Computed values

Task: estimate the DFT-PBEsol result for the (112̄0) Co2 Cu1 Ni1 surface [#160] (film thickness 7.4 Å).
Answer: total magnetic moment per atom 1.00 μB/atom

Task: estimate the DFT-PBEsol result for InBP2 [R3m].
Answer: wavenumber of the lowest-lying optical phonon at the Brillouin zone centre (negative if imaginary) 35.93 cm⁻¹

Q: What does hybrid DFT (HSE06) give for the (010) Ba1 O3 Pd1 surface [#12] (film thickness 5.6 Å)?
A: The surface formation energy is 0.68 J m⁻².

Task: estimate the CAM-B3LYP result for a neutral O monovacancy (next to 4 Nb) in Mn3 Nb6 O11 [#164] (40-atom supercell) (remark: not the ground state).
Answer: theoretical largest eigenvalue gap in the neighborhood of the Fermi level 3.451 eV, theoretical ε(lowest unoccupied) − ε(highest occupied) 3.451 eV, net spin magnetisation per cell 30 Bohr magnetons and largest on-site spin moment 4.400 Bohr magnetons

Task: estimate the DFT-PBEsol result for substitutional Y on the Ca site in PbFCl-type CaHCl [#129] (1 in every 8 substituted) (remark: doubtful: the moment doesn't fit the electron count, so bands are partly filled on this k-mesh).
Answer: net spin magnetisation per cell 0.778 Bohr magnetons and largest on-site spin moment 0.154 Bohr magnetons

Q: What does DFT-PBEsol give for the (110) surface of Heusler TiCo2Al [Fm-3m] (4.1 Å film)?
A: The density of states within about 0.2 eV of the Fermi energy is 0.652 states/eV per atom and the largest on-site spin moment is 0.000 Bohr magnetons.

Task: estimate the DFT (r2SCAN) result for substitutional O on the N site in Ca2 Li1 N1 Se1 [#123] (1 in every 8 substituted).
Answer: ΔE_sub -3.07 eV

Task: estimate the DFT-PBEsol result for the (010) C1 Si3 Sn1 surface [#44] (film thickness 5.6 Å).
Answer: work function φ 4.45 eV

Task: estimate the DFT (LDA) result for a neutral S-on-Br antisite in AlSBr [C2/m] (36-atom cell).
Answer: net spin magnetisation per cell 0.967 Bohr magnetons and largest on-site spin moment 0.345 Bohr magnetons

Q: What does hybrid DFT (HSE06) give for the (001) Mg1 Rh1 Zn1 surface [#139] (film thickness 6.8 Å)?
A: The theoretical energy gap is 0.00 eV.

Q: What does SevenNet-0+D3(BJ) (machine-learned potential) give for neutral antisite Al on the As sublattice in Al1 As1 Se3 [#12] (30-atom host supercell, chemical potentials taken from the elemental phases)?
A: The defect formation enthalpy ΔH_f is -1.09 eV.

Q: What does DFT (r2SCAN) give for Ba substituting for Nb in NbO [Pm-3m] (1 in 12)?
A: The density of states within about 0.4 eV of the Fermi energy is 0.315 states/eV per atom.

Task: estimate the hybrid DFT (HSE06) result for a neutral Ag monovacancy in Ag2 Ga5 Mg1 [#55] (32-atom supercell).
Answer: density of states within about 0.4 eV of the Fermi energy 0.275 states/eV per atom

Task: estimate the SevenNet-l3i5 (machine-learned potential) result for the (112̄0) Al1 C1 Ta2 surface [#160] (film thickness 9.2 Å).
Answer: surface formation energy 2.19 J m⁻²

Task: estimate the r2SCAN+SOC result for substitutional Ga on the Al site in Al1 Rh1 Ru1 Ti1 [#216] (1 in every 8 substituted).
Answer: density of states within about 0.4 eV of the Fermi energy 0.135 states/eV per atom

Q: What does r2SCAN+SOC give for Mo8 Pt3 W1 [#10]?
A: The density of states within about 0.4 eV of the Fermi energy is 0.797 states/eV per atom.